Calculated properties

HSE06 predicts that a vacancy–S defect pair (VZn–SO) in zincite (zinc oxide) (charge +1, spin 1/2, about C1 symmetry, nucleus: Zn with 4 O at 1.94 to 1.98 Å, 3.57 Å from the atom with the most spin) (remark: the sign means little, as η is near 1) has a zinc-67 nuclear quadrupole coupling constant (NQCC) of -4.41 MHz and an asymmetry parameter η of 0.98.
r²SCAN predicts that a vacancy–P defect pair (VSi–PSi) in zinc-blende SiGe (an ordered alloy, net spin 1 μB at charge -2 and 0 μB at charge -3) (remark: the same atoms are lower as another defect; one charge would lose its carrier to a band; such barriers missed their lab check, and real ones can be far lower) has a Marcus electron-capture barrier, q = -2 of 0.10 eV and a Marcus hole-capture barrier, q = -3 of 1.65 eV.
r2SCAN+rVV10//rev-vdW-DF2 predicts that adsorbed CO2 on Al-terminated NiAl(100) (remark: the same calculation in rev-vdW-DF2 missed its lab check on binding energies) has an adsorption free energy in the harmonic approximation at 200 °C and 10 Pa of -1.21 eV, an adsorption free energy in the harmonic approximation at 300 °C and 10 Pa of -0.95 eV and an adsorption free energy in the harmonic approximation at 400 °C and 10 Pa of -0.71 eV.
rev-vdW-DF2 predicts that gaseous Ti(iPr-amd)2Cl2 (from the crystal with space group P21/c, 8 formula units per primitive cell, hypothetical packing copied from the Zr analogue) has a dipole moment magnitude of 5.57 D, an average titanium–chlorine bond length of 2.284 Å and an average titanium–nitrogen bond length of 2.100 Å.